First-principles data

DyAg2In [Fm-3m] by r2SCAN (remark: 4f moments left out) -> net moment 0.00 μB per atom
MgHf2OsIr2 [P4/mmm, #123] by r2SCAN -> net moment 0.00 μB per atom
Ca3BN3 [P4/mmm, #123] by HSE06 -> net moment 0.00 μB per atom
Sn3(BO3)2 [R-3c, #167] by r2SCAN+rVV10 -> net moment 0.00 μB per atom